monoclinic BiBa$_2$SbO$_6$, +3% uniaxial deformation along [100] by BLYP+D3 → E$_{strain}$ 6.198 meV/atom, σ$_{uniaxial}$ (tensile > 0) 3.828 GPa